## B2 Rh5 Sc2 Si1 in P4/mbm, antimony substituting for silicon, 1/4 substitution
r²SCAN results
N(E) within ~0.4 eV of E<sub>F</sub>: 0.248 states/eV per atom

## MoRu5 in Amm2, W substituting for Mo, 1 in 6
r2SCAN+SOC results
N(E) within ~0.4 eV of E<sub>F</sub>: 0.838 states/eV per atom

## Hf3 Mg1 Pt2 in Pmc2<sub>1</sub>
r²SCAN results
N(E) within ~0.4 eV of E<sub>F</sub>: 0.565 states/eV per atom

## Ni2 Pd1 Sn1 in P4/mmm, silver substituting for palladium, 1/8 substitution
HSE results
remark: doubtful: the average over energy may be far from the value at the Fermi level itself, and can even change the other way
N(E) within ~0.4 eV of E<sub>F</sub>: 0.267 states/eV per atom

## Ni2 Se3 (0001) in R-3c, 10.4 Å thick layer
LDA results
N(E) within ~0.4 eV of E<sub>F</sub>: 0.645 states/eV per atom

## As4 Cu3 La2 Pd1 in P-4m2, yttrium substituting for lanthanum, 1/8 substitution
HISS results
N(E) within ~0.4 eV of E<sub>F</sub>: 0.206 states/eV per atom

## Ga1 O1 Sc3 in Pm-3m, neutral oxygen vacancy, 40-atom supercell
r²SCAN results
N(E) within ~0.4 eV of E<sub>F</sub>: 0.689 states/eV per atom

## Ir2 Rh1 Te6 in C2/m
r2SCAN+SOC results
N(E) within ~0.4 eV of E<sub>F</sub>: 0.275 states/eV per atom

## Co7 Ge2 Pd1 Si2 in Pm
HSE results
N(E) within ~0.4 eV of E<sub>F</sub>: 0.193 states/eV per atom
spin polarization near the Fermi level: 11.67 %
largest on-site spin moment: 1.749 Bohr magnetons

## Mg3NbIr4 in P4/mmm
r2SCAN+SOC results
N(E) within ~0.4 eV of E<sub>F</sub>: 0.249 states/eV per atom

## Fe1 O3 Zn1 in R-3
GGA-PBEsol results
N(E) within ~0.4 eV of E<sub>F</sub>: 0.521 states/eV per atom
spin polarization near the Fermi level: -97.56 %
largest on-site spin moment: 1.597 Bohr magnetons

## ScS in P63/mmc, (11-20) surface, 5.4 Å film
BEEF-vdW results
N(E) within ~0.4 eV of E<sub>F</sub>: 0.673 states/eV per atom